PBEsol on HSE06 geometries predicts that N on O's site next to Sc on Hf's site in monoclinic HfO2 in P21/c (charge +1, spin 1/2, on the O site with 3 Hf at a mean 2.08 Å, about C1 symmetry, nucleus: Hf with 7 O at 2.07 to 2.26 Å, 3.1 Å from the atom with the most spin) (remark: the isotropic part lacks core polarization) has an isotropic hyperfine coupling constant of ¹⁷⁷Hf of 21.2 MHz and an axial part (A∥ − A_iso)/2 of the ¹⁷⁷Hf hyperfine tensor of 1.88 MHz.